Computed values

1. process that consumes Ti(C6H6)2(g), 2 SiCl4(g) and 4 H2(g) to deposit TiSi2(s) and evolve 2 C6H6(g) and 8 HCl(g): r2SCAN+rVV10//rev-vdW-DF2 (remark: this method missed its lab check, putting depositions too far uphill) reaction energy without zero-point or thermal corrections 4.84 eV, Gibbs reaction energy at 200 °C, all gases at 1 bar each 2.61 eV, Gibbs reaction energy at 300 °C, all gases at 1 bar each 2.15 eV, Gibbs reaction energy at 400 °C, all gases at 1 bar each 1.68 eV